DFT results

Compound & Symmetry & Method & Result & expt. \\
\hline
K$_{2}$Zn$_{3}$SiAs$_{4}$ & Ibam & r2SCAN & average volume per atom 23.4 Å³/atom & - \\
KInSe$_{2}$ (103) & I$\bar{4}$2d & r²SCAN+rVV10 & surface energy γ 0.49 J/m² & - \\
ordered Ga$_{0.25}$Al$_{0.75}$As & P$\bar{4}$3m & r2SCAN & computed VBM–CBM gap 1.50 eV & Ga0.25Al0.75As (alloy, F-43m): band gap = 2.0 eV (300 K, indirect, Schottky barrier photoresponse) \\
Ba$_{3}$Ge$_{6}$O$_{9}$N$_{4}$ & P3 & Meep, on r²SCAN with the gap of HSE06 & zone efficiency of a planar lens at 365 nm 44.3 % & - \\